AuGeTe (P21/c) was studied in r2SCAN+rVV10, where its electric field gradient (EFG) V_zz at germanium nuclei equals -13.1 ×10²¹ V/m², its Ge quadrupolar asymmetry parameter η_Q equals 0.35, its Ge quadrupolar coupling magnitude equals 62.2 MHz, its highest pure quadrupole resonance frequency of germanium equals 10.3 MHz, its electric field gradient (EFG) V_zz at tellurium nuclei equals -3.65 ×10²¹ V/m² and its Te quadrupolar asymmetry parameter η_Q equals 0.85.
SrFePuO6 (P-31c, trigonal) was studied in r2SCAN+U, where its electric field gradient (EFG) V_zz at strontium nuclei equals -4.01 ×10²¹ V/m², its Sr quadrupolar asymmetry parameter η_Q equals 0.00, its Sr quadrupolar coupling magnitude equals 29.5 MHz, its highest pure quadrupole resonance frequency of strontium equals 4.92 MHz, its electric field gradient (EFG) V_zz at iron nuclei equals 1.64 ×10²¹ V/m² and its Fe quadrupolar asymmetry parameter η_Q equals 0.00.
RbAgPS3 (C2/m, monoclinic) was studied in r2SCAN+rVV10, where its electric field gradient (EFG) V_zz at phosphorus nuclei equals -1.40 ×10²¹ V/m² and its P quadrupolar asymmetry parameter η_Q equals 0.48.
Within r2SCAN+U, Fr2CrH4F10 (P2_1/c, monoclinic) is found to have an electric field gradient (EFG) V_zz at francium nuclei of 9.66 ×10²¹ V/m², a Fr quadrupolar asymmetry parameter η_Q of 0.43, an electric field gradient (EFG) V_zz at chromium nuclei of -10.2 ×10²¹ V/m², a Cr quadrupolar asymmetry parameter η_Q of 0.34, a Cr quadrupolar coupling magnitude of 37.0 MHz and a highest pure quadrupole resonance frequency of chromium of 18.8 MHz.
CaRhPd2In4 (R-3m, rhombohedral) was studied in r2SCAN, where its electric field gradient (EFG) V_zz at calcium nuclei equals 0.65 ×10²¹ V/m², its Ca quadrupolar asymmetry parameter η_Q equals 0.00, its Ca quadrupolar coupling magnitude equals 0.645 MHz, its highest pure quadrupole resonance frequency of calcium equals 0.138 MHz, its electric field gradient (EFG) V_zz at palladium nuclei equals -0.49 ×10²¹ V/m² and its Pd quadrupolar asymmetry parameter η_Q equals 0.00.
Within r2SCAN, Rh2Al8Ge (C2/m, monoclinic) is found to have an electric field gradient (EFG) V_zz at rhodium nuclei of -2.87 ×10²¹ V/m², a Rh quadrupolar asymmetry parameter η_Q of 0.44, an electric field gradient (EFG) V_zz at germanium nuclei of -5.98 ×10²¹ V/m², a Ge quadrupolar asymmetry parameter η_Q of 0.92, a Ge quadrupolar coupling magnitude of 28.4 MHz and a highest pure quadrupole resonance frequency of germanium of 4.39 MHz.
Within r2SCAN, MgNiRh4In2 (P4/mmm, tetragonal) is found to have an electric field gradient (EFG) V_zz at magnesium nuclei of -0.08 ×10²¹ V/m², a Mg quadrupolar asymmetry parameter η_Q of 0.00, a Mg quadrupolar coupling magnitude of 0.386 MHz, a highest pure quadrupole resonance frequency of magnesium of 0.116 MHz, an electric field gradient (EFG) V_zz at nickel nuclei of 2.06 ×10²¹ V/m² and a Ni quadrupolar asymmetry parameter η_Q of 0.00.
CsSrCdBr5 (C2/c, monoclinic) was studied in r2SCAN+rVV10, where its electric field gradient (EFG) V_zz at cesium nuclei equals 6.19 ×10²¹ V/m², its Cs quadrupolar asymmetry parameter η_Q equals 0.15, its Cs quadrupolar coupling magnitude equals 0.514 MHz, its highest pure quadrupole resonance frequency of cesium equals 0.110 MHz, its electric field gradient (EFG) V_zz at strontium nuclei equals -5.96 ×10²¹ V/m² and its Sr quadrupolar asymmetry parameter η_Q equals 0.22.
Ca2HfRh5Si2 (P4/mbm, tetragonal) was studied in r2SCAN, where its electric field gradient (EFG) V_zz at calcium nuclei equals 2.44 ×10²¹ V/m², its Ca quadrupolar asymmetry parameter η_Q equals 0.62, its Ca quadrupolar coupling magnitude equals 2.41 MHz, its highest pure quadrupole resonance frequency of calcium equals 0.495 MHz, its electric field gradient (EFG) V_zz at hafnium nuclei equals -1.29 ×10²¹ V/m² and its Hf quadrupolar asymmetry parameter η_Q equals 0.00.
Within r2SCAN, InTi4N2S (P-6m2, hexagonal) is found to have an electric field gradient (EFG) V_zz at indium nuclei of -23.9 ×10²¹ V/m², an In quadrupolar asymmetry parameter η_Q of 0.00, an In quadrupolar coupling magnitude of 446 MHz, a highest pure quadrupole resonance frequency of indium of 74.4 MHz, an electric field gradient (EFG) V_zz at nitrogen nuclei of 0.05 ×10²¹ V/m² and a N quadrupolar asymmetry parameter η_Q of 0.00.
Within r2SCAN+rVV10, Ba6Bi3As (P21/c) is found to have an electric field gradient (EFG) V_zz at arsenic nuclei of 4.21 ×10²¹ V/m², an As quadrupolar asymmetry parameter η_Q of 0.45, an As quadrupolar coupling magnitude of 31.7 MHz and a highest pure quadrupole resonance frequency of arsenic of 16.4 MHz.
SrCoRhO6 (P1, triclinic) was studied in r2SCAN+U, where its electric field gradient (EFG) V_zz at strontium nuclei equals -6.37 ×10²¹ V/m², its Sr quadrupolar asymmetry parameter η_Q equals 0.21, its Sr quadrupolar coupling magnitude equals 47.0 MHz, its highest pure quadrupole resonance frequency of strontium equals 7.80 MHz, its electric field gradient (EFG) V_zz at cobalt nuclei equals -13.4 ×10²¹ V/m² and its Co quadrupolar asymmetry parameter η_Q equals 0.04.